{"compound": "bare amorphous HfO2", "system": "reaction C4H9S* → C4H8 + S* + H* at a full inhibitor layer of butanethiol (bound by BuSH → C4H9S* + H*; 0.8 per nm²), 1.19 nm² cell", "method": "transition-state theory on rev-vdW-DF2//r²SCAN+rVV10", "remark": "r2SCAN+rVV10 missed its lab check on layers' densities and losses; one patch of a glass that a learned potential made", "Arrhenius activation energy for the forward reaction (250 °C) [eV]": 2.18, "base-10 logarithm of the forward rate constant in s⁻¹ at 250 °C": -7.6, "common logarithm of the rate coefficient for the reverse process (per second) at 250 °C": -2.0, "−kB d ln k_des/d(1/T) of the gaseous product at 250 °C [eV]": 0.39, "log10 k_des (k_des in s⁻¹) for the gaseous product at 250 °C": 12.6}
{"compound": "bare TiN(100)", "system": "MoO2Cl2 adsorbed on a full inhibitor layer of isopropanol (bound by iPrOH → C3H7O* + ½ H2; 5.0 per nm²), less one molecule per cell,, 1.78 nm² cell, gas at 10 Pa", "method": "transition-state theory on r²SCAN+rVV10", "remark": "not checked against measurements; it binds more strongly between the inhibitors; with estimated vibrations", "log10 of the equilibrium fractional coverage by the intact molecule at 400 °C, ignoring reactions": -0.5}